DFT results

1. Ti–Rh pair (neutral atoms, isolated), lowest state found, E(AB) − E(A) − E(B): scalar-relativistic ωB97M-V (remark: not checked against measurements) interatomic potential at 1.2 Å 34.43 eV, interatomic potential at 1.3 Å 18.56 eV, interatomic potential at 1.4 Å 8.903 eV, interatomic potential at 1.5 Å 3.078 eV, interatomic potential at 1.6 Å -0.310 eV, interatomic potential at 1.8 Å -3.044 eV
2. an isolated pair of neutral Ne and Xe atoms, lowest electronic state found, relative to the separate atoms: scalar-relativistic PBE0 (remark: the same calculation in r2SCAN missed its lab check on noble gases' repulsion below 80 eV) interatomic potential at 1.1 Å 62.26 eV, interatomic potential at 1.2 Å 42.09 eV, interatomic potential at 1.3 Å 29.50 eV, interatomic potential at 1.4 Å 21.30 eV, interatomic potential at 1.5 Å 15.67 eV, interatomic potential at 1.6 Å 11.60 eV
3. He–Pt pair (neutral atoms, isolated), lowest state found, E(AB) − E(A) − E(B): scalar-relativistic LDA (remark: not checked against measurements) interatomic potential at 0.1 Å 9524.7 eV, interatomic potential at 0.125 Å 6491.1 eV, interatomic potential at 0.15 Å 4619.9 eV, interatomic potential at 0.2 Å 2554.0 eV, interatomic potential at 0.25 Å 1557.4 eV, interatomic potential at 0.3 Å 1021.6 eV
4. an isolated pair of neutral Ag and In atoms, lowest electronic state found, relative to the separate atoms: scalar-relativistic LDA (remark: not checked against measurements) interatomic potential at 0.35 Å 8808.8 eV, interatomic potential at 0.4 Å 6071.5 eV, interatomic potential at 0.45 Å 4383.2 eV, interatomic potential at 0.5 Å 3263.8 eV, interatomic potential at 0.6 Å 1857.4 eV, interatomic potential at 0.7 Å 1061.3 eV
5. Ne–Sc pair (neutral atoms, isolated), lowest state found, E(AB) − E(A) − E(B): scalar-relativistic CCSD(T) (remark: not checked against measurements) interatomic potential at 2.6 Å 0.249 eV, interatomic potential at 2.8 Å 0.171 eV, interatomic potential at 3 Å 0.115 eV, interatomic potential at 3.25 Å 0.066 eV
6. V–Ru pair (neutral atoms, isolated), lowest state found, E(AB) − E(A) − E(B): scalar-relativistic r2SCAN (remark: not checked against measurements) interatomic potential at 0.6 Å 952.7 eV, interatomic potential at 0.7 Å 526.5 eV, interatomic potential at 0.8 Å 292.3 eV
7. Cl–Ir pair (neutral atoms, isolated), lowest state found, E(AB) − E(A) − E(B): scalar-relativistic CCSD(T) (remark: not checked against measurements; lacks spin-orbit coupling, which matters here) interatomic potential at 1.6 Å 3.690 eV, interatomic potential at 1.8 Å -1.354 eV, interatomic potential at 2 Å -2.918 eV
8. an isolated pair of neutral C and Cd atoms, lowest electronic state found, relative to the separate atoms: scalar-relativistic LDA (remark: not checked against measurements) interatomic potential at 0.15 Å 9478.8 eV, interatomic potential at 0.2 Å 5567.1 eV, interatomic potential at 0.25 Å 3490.9 eV, interatomic potential at 0.3 Å 2284.6 eV, interatomic potential at 0.35 Å 1560.7 eV, interatomic potential at 0.4 Å 1110.8 eV
9. Ga–Tc pair (neutral atoms, isolated), lowest state found, E(AB) − E(A) − E(B): scalar-relativistic LDA (remark: not checked against measurements) interatomic potential at 0.3 Å 8416.0 eV, interatomic potential at 0.35 Å 5655.0 eV, interatomic potential at 0.4 Å 3909.5 eV, interatomic potential at 0.45 Å 2804.5 eV, interatomic potential at 0.5 Å 2061.1 eV, interatomic potential at 0.6 Å 1079.3 eV
10. H–I pair (neutral atoms, isolated), lowest state found, E(AB) − E(A) − E(B): scalar-relativistic Hartree-Fock (remark: not checked against measurements) interatomic potential at 0.25 Å 701.4 eV, interatomic potential at 0.3 Å 472.0 eV, interatomic potential at 0.35 Å 326.6 eV, interatomic potential at 0.4 Å 232.7 eV, interatomic potential at 0.45 Å 170.7 eV, interatomic potential at 0.5 Å 128.4 eV
11. Ga–Xe pair (neutral atoms, isolated), lowest state found, E(AB) − E(A) − E(B): scalar-relativistic CCSD(T) (remark: not checked against measurements) interatomic potential at 1.3 Å 57.77 eV, interatomic potential at 1.4 Å 40.35 eV, interatomic potential at 1.5 Å 28.41 eV, interatomic potential at 1.6 Å 20.11 eV, interatomic potential at 1.8 Å 10.24 eV, interatomic potential at 2 Å 5.313 eV
12. Ba–Lu pair (neutral atoms, isolated), lowest state found, E(AB) − E(A) − E(B): scalar-relativistic MP2 (remark: not checked against measurements) interatomic potential at 2.2 Å 3.299 eV, interatomic potential at 2.4 Å 1.578 eV, interatomic potential at 2.6 Å 1.172 eV
13. H–Os pair (neutral atoms, isolated), lowest state found, E(AB) − E(A) − E(B): scalar-relativistic MP2 (remark: not checked against measurements) interatomic potential at 0.2 Å 1278.9 eV, interatomic potential at 0.25 Å 776.7 eV, interatomic potential at 0.35 Å 349.3 eV, interatomic potential at 0.4 Å 247.7 eV
14. O–Sr pair (neutral atoms, isolated), lowest state found, E(AB) − E(A) − E(B): scalar-relativistic r2SCAN (remark: not checked against measurements) interatomic potential at 1 Å 41.93 eV, interatomic potential at 1.1 Å 23.61 eV, interatomic potential at 1.2 Å 12.71 eV, interatomic potential at 1.3 Å 5.961 eV, interatomic potential at 1.4 Å 1.605 eV, interatomic potential at 1.5 Å -1.244 eV
15. an isolated pair of neutral Ne and Nb atoms, lowest electronic state found, relative to the separate atoms: scalar-relativistic ωB97M-V (remark: not checked against measurements) interatomic potential at 1.1 Å 44.35 eV, interatomic potential at 1.2 Å 29.76 eV, interatomic potential at 1.3 Å 19.83 eV, interatomic potential at 1.4 Å 12.90 eV, interatomic potential at 1.5 Å 8.387 eV, interatomic potential at 1.6 Å 5.497 eV
16. Cr–Te pair (neutral atoms, isolated), lowest state found, E(AB) − E(A) − E(B): scalar-relativistic MP2 (remark: not checked against measurements) interatomic potential at 1 Å 171.0 eV, interatomic potential at 1.1 Å 110.5 eV, interatomic potential at 1.2 Å 71.22 eV, interatomic potential at 1.3 Å 47.76 eV, interatomic potential at 1.4 Å 31.17 eV, interatomic potential at 1.5 Å 20.32 eV